Computed values

formula; symmetry; system; theory; remark; result
pyrite-type lithium superoxide; -; (001) surface, film 7.2 angstroms in thickness; r2SCAN-L; -; density of states within about 0.2 eV of the Fermi level 0.987 states/eV per atom
La4Cu2O; No. 139; (100) surface, film 12.3 angstroms in thickness; vdW-DF2; -; density of states within about 0.2 eV of the Fermi level 1.113 states/eV per atom
CaPb; No. 123; -; r2SCAN+rVV10; -; density of states within about 0.2 eV of the Fermi level 0.351 states/eV per atom
Ti6ZnAs2; No. 189; (10-10) surface, film 5.9 angstroms in thickness; HSE12s; -; density of states within about 0.2 eV of the Fermi level 1.180 states/eV per atom
Ti3ZnAl2; No. 123; (110) surface, film 7.9 angstroms in thickness; DFT (r2SCAN); -; density of states within about 0.2 eV of the Fermi level 1.100 states/eV per atom
NbMoS3Se; No. 6; sheet, layer count 1; TM; -; density of states within about 0.2 eV of the Fermi level 0.566 states/eV per atom
CaFe2SiP; -; (100) film, about 8 Å thick, with barium in place of the outermost calcium; hybrid DFT (HSE06); -; "density of states within about 0.2 eV of the Fermi level 0.174 states/eV per atom; spin polarisation near the Fermi level 49.23 %; largest spin moment on one atom 2.773 μB"
Ti4InBiN2; P-6m2; (11-20) surface, 4.8 Å film; r2SCAN+SOC; -; density of states within about 0.2 eV of the Fermi level 0.610 states/eV per atom
ScMo5; Cmmm; (100) surface, 11.1 Å film; r2SCAN+SOC; -; density of states within about 0.2 eV of the Fermi level 0.776 states/eV per atom
PtPd8Sn2; -; (001) film, ~12 Å thick, indexed on the ordered crystal's axes, outermost Pd replaced by Cu; AM05; doubtful; density of states within about 0.2 eV of the Fermi level 0.597 states/eV per atom
inverse Heusler Mn2CoSb; -; -; vdW-DF-cx; -; "density of states within about 0.2 eV of the Fermi level 0.808 states/eV per atom; mean Fermi velocity 1.291 10⁵ m/s; spin polarisation near the Fermi level 96.27 %; largest spin moment on one atom 2.909 μB"
TiNi4P2; P42/mnm; (001) surface, 8.8 Å film; hybrid DFT (HSE06); -; density of states within about 0.2 eV of the Fermi level 0.528 states/eV per atom
Co3Zn2Ge2; -; (0001) film, ~13 Å thick, indexed on the ordered crystal's axes, outermost Zn replaced by Ag; DFT-PBEsol; -; density of states within about 0.2 eV of the Fermi level 0.803 states/eV per atom
Ca3Ga2Ge4; C2/m; (010) surface, 8.2 Å film; DFT (LDA); doubtful: the cells may differ in a second way, such as a distortion that only some of them made, so their differences needn't come from the stated change; density of states within about 0.2 eV of the Fermi level 0.308 states/eV per atom
ordered Ta0.6Nb0.4C; No. 71; -; r2SCAN+rVV10; -; density of states within about 0.2 eV of the Fermi level 0.316 states/eV per atom
SrLaTeSe; No. 160; -; DFT-PBEsol; -; "density of states within about 0.2 eV of the Fermi level 0.466 states/eV per atom; mean Fermi velocity 4.973 10⁵ m/s; shear modulus (Hill average) 28.89 GPa; Young's modulus (Hill average) 73.30 GPa; elastic constant C11 89.77 GPa; elastic constant C12 26.50 GPa"
Ru2Co2NiAl5; No. 38; (010) surface, film 8.1 angstroms in thickness; DFT-PBEsol; -; "density of states within about 0.2 eV of the Fermi level 0.775 states/eV per atom; spin polarisation near the Fermi level -6.18 %; largest spin moment on one atom 0.445 μB"
Ti5Co3Al2; No. 123; -; PBEsol+SOC; -; "density of states within about 0.2 eV of the Fermi level 1.040 states/eV per atom; largest spin moment on one atom 0.477 μB; largest orbital moment on one atom, in size 0.019 μB"
Si2Te3; P-31m; sheet, 1 layer; DFT (LDA); -; density of states within about 0.2 eV of the Fermi level 0.437 states/eV per atom
Ni5Ga2Sb; No. 139; -; DFT-PBEsol; doubtful: the average over energy may be far from the value at the Fermi level itself, and can even change the other way; density of states within about 0.2 eV of the Fermi level 0.534 states/eV per atom
CaScAu4; -; (110) film, about 10 Å thick, with copper in place of the outermost gold; vdW-DF; -; density of states within about 0.2 eV of the Fermi level 0.571 states/eV per atom
MgSc2Au4In; No. 166; (11-20) surface, film 9.4 angstroms in thickness; SOGGA; -; density of states within about 0.2 eV of the Fermi level 0.634 states/eV per atom
Y6P5As; C2/m; (010) surface, 11.9 Å film; DFT (r2SCAN); -; density of states within about 0.2 eV of the Fermi level 0.103 states/eV per atom
ordered LaSe0.5S0.5Te2; No. 38; -; MS0; -; density of states within about 0.2 eV of the Fermi level 0.159 states/eV per atom